Computed values

## SeOBr2 (selenium oxydibromide) (space group No. 31)
r2SCAN+D4 results
atomic volume: 27.5 Å³/atom

## CeCrB4 (space group Pbam)
r2SCAN meta-GGA results
density ρ: 6.35 g/cc
energy relative to competing phases: -15 meV/atom
cohesive energy (E_coh): 5.96 eV/atom
electronic DOS g(EF): 0.62 per eV per atom